Q: What does RPBE//rev-vdW-DF2 give for the splitting of surface-bound SiHOCH3 into surface-bound CH3O and SiH on the Si-terminated (210) face of HfSi (b shortest, a longest)?
A: The activation energy (Ea) relative to the adsorbed reactant state is 0.30 eV.

Q: What does DFT (r2SCAN) give for an O atom (bonded to 1 In and 2 Zn; 3.22 Å from the defect) at an O vacancy (charge 0; the missing O was bonded to 2 In and 1 Zn; nearest metals In at 1.7 Å, Zn at 2.0 Å, In at 2.2 Å, In at 3.1 Å and Zn at 3.8 Å) in amorphous ternary oxide containing indium and zinc in a mole ratio of 1 to 1 (remark: such values missed their lab check; a learned potential made the glass)?
A: The nuclear quadrupole coupling constant C_Q of ¹⁷O is 4.30 MHz and the EFG asymmetry parameter η is 0.54.

Task: estimate the harmonic transition-state theory on optB88-vdW//rev-vdW-DF2 result for the conversion of Si2H6* and Br* into SiH3SiH2* and HBr* over the silicon-terminated (10-11) facet of hexagonal MoSi2 (remark: the same calculation in rev-vdW-DF2 missed its lab check on barriers; the surface itself rearranges).
Answer: log10(kf/s⁻¹) at 200 °C, per site at unit coverages -5.4, log10(kf/s⁻¹) at 300 °C, per site at unit coverages -2.3 and log10(kf/s⁻¹) at 400 °C, per site at unit coverages -0.2

Task: estimate the r2SCAN on r2SCAN+rVV10 geometries result for a Cl atom (in Cl3H2HfO3Si; bonded to Hf; one of 3 alike) of the adsorbed product of the step Si-O-H* + HfCl4 → Si-O-HfCl3* + HCl (earlier: SiCl4 binds at O-H and loses Cl as HCl, then H2O replaces the grafted group's Cl with OH, releasing HCl (three times)) on α-cristobalite SiO2(101) with 4.9 single silanols per nm² (coverage 0.61 per nm²) (remark: the product may have lower forms).
Answer: ground-state Bader charge of Cl -0.64 e, Bader charge on core-ionised Cl, counting the hole's positive charge 0.09 e, increase in the adsorbate's Bader electron population with the core hole (an overestimate of the charge transfer) 0.08 and initial-state Cl 2p3/2 CLS range over like atoms (max − min) 0.34 eV

Task: estimate the transition-state theory on optB88-vdW//r2SCAN+rVV10 (no better than guessing on published processes) result for the initial uptake of MoCl5 with no inhibitor on clean TiN(100) versus amorphous SiO2 with a surface OH density of 4.1 per nm² (precursor at 10 Pa) (remark: r2SCAN+rVV10 missed its lab check on sticking probabilities; first steps on ideal surfaces, not a film's selectivity; one patch of a glass that a learned potential made; the slab has a lower form; this approach missed its lab check on selectivity; uptake on SiO2 may be too low; uptake on TiN(100) may be too high).
Answer: log10(rate on TiN(100) / rate on SiO2) at 250 °C 0.0, log10(rate on TiN(100) / rate on SiO2) at 400 °C 0.4 and log10(rate on TiN(100) / rate on SiO2) at 550 °C 1.0

Task: estimate the HSE06 on r2SCAN geometries result for an O atom (bonded to 1 Ga and 2 Zn; 2.78 Å from the defect) at an O vacancy holding one H (charge -1; as H on metal; the missing O was bonded to 1 In, 1 Ga and 2 Zn; nearest metals Ga at 1.9 Å, In at 2.2 Å, Zn at 2.2 Å, Zn at 2.7 Å and Zn at 3.6 Å) in InGaZnO4 quenched into the amorphous state at 270 K ps⁻¹ (remark: such values missed their lab check; a learned potential made the glass; it may ionize in a larger cell; metals trap two of the electrons, and in HSE06 such forms are almost never as stable as charge +1).
Answer: nuclear quadrupole coupling constant C_Q of ¹⁷O 5.22 MHz

Task: estimate the a collision-limit estimate on r2SCAN-D4//PBE0-D3(BJ) result for the gas-phase reaction TiF4(SMe2) → TiF4 + Me2S (remark: not checked against measurements).
Answer: common logarithm of an upper bound on the high-pressure-limit rate constant in s⁻¹ at 200 °C 11.4 and common logarithm of an upper bound on the high-pressure-limit rate constant in s⁻¹ at 300 °C 12.4

Q: What does HISS give for P on O's site in monoclinic HfO2 in P21/c (on the O site with 3 Hf neighbours at a mean 2.08 Å, net spin 1 μB at charge +2 and 0 μB at charge +1, in a metastable form at charge +1) (remark: it has rearranged away from the named sites; one charge is never the lowest (negative U); such values missed their lab check)?
A: The classical (Franck-Condon) emission energy for radiative electron capture at charge +2 is 2.32 eV and the vertical optical transition energy for electron ionization at q = +1 is 4.40 eV.

Task: estimate the LAK on r2SCAN geometries result for an In atom (bonded to 6 O at 2.06 to 2.60 Å) in amorphous ternary oxide containing indium and zinc in a mole ratio of 1 to 2 (defect-free, quenched sample 1) (remark: such values missed their lab check, which had only other elements; a learned potential made the glass).
Answer: ¹¹⁵In NQCC (C_Q) -300 MHz

Q: What does rev-vdW-DF2 give for CH2CCHC on the Ni/Si-terminated (111) surface of NiSi (remark: this method missed its lab check)?
A: The formation energy ΔEf with respect to gaseous CH4 and H2 is 4.54 eV.

Task: estimate the ωB97M-V//ωB97X-D3(BJ) result for gaseous c-C5HF7 (name: 1,3,3,4,4,5,5-heptafluorocyclopentene).
Answer: change in cation energy upon geometry optimization from the neutral structure -0.44 eV

Task: estimate the a collision-limit estimate on r2SCAN-D4//PBE0-D3(BJ) result for the gas-phase reaction W(vinyl)Cl5 → WCl5 + vinyl (remark: not checked against measurements; spin-orbit coupling is treated only roughly).
Answer: common logarithm of an upper bound on the high-pressure-limit rate constant in s⁻¹ at 200 °C 3.2, common logarithm of an upper bound on the high-pressure-limit rate constant in s⁻¹ at 300 °C 5.9 and common logarithm of an upper bound on the high-pressure-limit rate constant in s⁻¹ at 400 °C 7.8

Task: estimate the PBE0-D3(BJ)//ωB97X-D3(BJ) result for the gas-phase reaction HfCpCl3 + SiCl(OSiH3)3 → HfCl4 + Si(OSiH3)3(cyclo[CHCHCHCHCH]) (second reactant: a molecular model of a chloride; surface modeled: silica) (remark: not checked against measurements).
Answer: enthalpy of reaction at 298 K 83.6 kJ/mol

Q: What does transition-state theory on r2SCAN+rVV10 give for the etch step (*N)2(*NH)Si(OCH3) + H2O(g) → (*N)2Si(OCH3)(OH)···*NH2 (H2O adding across the Si-N back bond (to *NH)) on β-Si3N4(0001) slab capped with 6.0 NH2/nm² and 6.0 NH/nm² (1.50 nm² cell) (remark: this method missed its lab check on barriers)?
A: The log base 10 of the number of barrier crossings per second per open site from the gas at 25 °C and 1 Torr is -21.5, the log base 10 of the number of barrier crossings per second per open site from the gas at 250 °C and 1 Torr is -11.6, the log base 10 of the number of barrier crossings per second per open site from the gas at 600 °C and 1 Torr is -6.3, the log10 of the rate constant in s⁻¹ for passage from the adsorbed state through the TS at 25 °C is -19.4, the log10 of the rate constant in s⁻¹ for passage from the adsorbed state through the TS at 250 °C is -6.2 and the log10 of the rate constant in s⁻¹ for passage from the adsorbed state through the TS at 600 °C is 0.8.

Q: What does TASK give for a stack of SiO2 on relaxed Si0.25Ge0.75(001) (interface 1) (remark: one small model of the interface; the alloy is an ordered stand-in; the same calculation in HSE06 missed its lab check)?
A: The ΔEV = EV(Si0.25Ge0.75) − EV(a-SiO2) is 4.10 eV and the conduction band edge offset between Si0.25Ge0.75 and amorphous SiO2 (positive when the Si0.25Ge0.75 edge is lower) is 3.57 eV.

Task: estimate the scalar-relativistic Hartree-Fock result for an isolated pair of neutral Be and Sc atoms (lowest electronic state found, head-on collision, by centre-of-mass energy) (remark: not checked against measurements).
Answer: r_min at 1000 eV 0.2822 Å and r_min at 3000 eV 0.1597 Å

Q: What does PBEsol + Landauer transport give for the fluorite CoSi2 Σ11 (113)[1-10] symmetric tilt boundary with Mn replacing Co (2.13 solute atoms per nm²) (remark: the same calculation in r2SCAN missed its lab check on pure metals' clean boundaries; the functionals differ widely on the added resistance; what a magnetic solute adds depends strongly on the functional; the functionals differ on the solute's moment; may not be converged)?
A: The spin-up specific resistance is 4.20 fΩ m² and the spin-down RA product is 3.70 fΩ m².

Q: What does r2SCAN ΔSCF on r2SCAN+rVV10 geometries give for a C atom (in C2H6Al; bonded to 3 H and Al; one of 2 alike) of reacted AlHMe2 (inserted into a surface Si-Si bond) on (2×1)-reconstructed Si(100) surface with each dimer atom capped by one H (coverage 0.85 per nm²) (remark: its lab check passed, but had no case like this; other products may be lower)?
A: The C 1s BE (vs. E_vac of the adsorbate-free surface, one-point calibration to experiment) is 288.01 eV.

Q: What does r2SCAN-D4/SMD//B3LYP-D4 give for the Nb–N bond-breaking reaction of NbO(OH)2-NHNbO(OH)2 (a cluster representing an oxidized niobium nitride surface) with F⁻ in water (3 further explicit waters, etchant at 1 mol/L, a path on which the metal first binds the new group) (remark: this method missed its lab check; the change with temperature is unreliable; the vibrations don't confirm a saddle; the metal has fewer neighbors than in many solids, so may react far more easily than its film; the metal may hold too few waters; ωB97M-V's barriers on metals are below measured ones; forms with a further bridge, which can be much lower, were left out)?
A: The log10 of the per-bond transition state theory rate in s⁻¹ at 80 °C in 1 M etchant is 6.1.

Q: What does PBEsol + Landauer transport give for the C54 TiSi2 (311) twin boundary (with a the shortest axis and c the longest) (remark: the same calculation in r2SCAN missed its lab check on pure metals' clean boundaries)?
A: The specific resistance (resistance × area) is 1.83 fΩ m², the mean electron reflectivity is 54.8 % and the specific Landauer conductance (per unit area) is 0.2995 ×10¹⁵ S/m².

Q: What does ωB97M-V//ωB97X-D3(BJ) give for gaseous GeEt2Cl2 (name: dichlorodiethylgermane)?
A: The change in cation energy upon geometry optimization from the neutral structure is -0.64 eV.

Task: estimate the r2SCAN+rVV10 result for the band of the Si-H stretch of SiH bonded to two Ge (one mode per cell) at the reacting site after the step Cl* + H* → HCl(g) (with both atoms from the first of two neighbouring top atoms that aren't dimerised (SiH-Cl and SiH-H); each site atom also has an outer H) on otherwise H-covered Ge(001)-2×1, with its top layer of Si (2.6 nm² cell) (remark: the product may have lower forms).
Answer: mean length of the bonds involved in the stretch 1.492 Å and bond-parallel Cartesian force constant k∥ between the two bonded atoms 16.4 eV/Å²

Q: What does rev-vdW-DF2 give for the reaction SiN(C(CH3)(NCH3))(CH3)* → Me-amd* + Si* on Si-terminated NiSi2(111) (Me-amd: N,N'-dimethylacetamidinate) (remark: this method missed its lab check)?
A: The activation energy (Ea) relative to the adsorbed reactant state is 0.60 eV.

Task: estimate the harmonic transition-state theory on RPBE//rev-vdW-DF2 result for the reaction Al(CH3)I2* → Al(CH3)I* + I* on Mo(110) (remark: an adsorbate has partly split; a pose with a barely broken bond is lower; the path may not begin at the reactant's pose).
Answer: log10 of the backward rate constant in site⁻¹ s⁻¹ at 300 °C and unit coverages -13.5